DFT results

Within r2SCAN, Ca1 Mg1 S2 (No. 166) is found to have a G-modulus of 45 GPa and a Young's modulus of 112 GPa.